{"formula": "gaseous ClF2⁺", "case": "singlet, cation of: chlorine difluoride", "xc": "ωB97X-D3(BJ)", "r(Cl-F) (center to ligand) [Å]": 1.538, "∠F–Cl–F [degrees]": 102}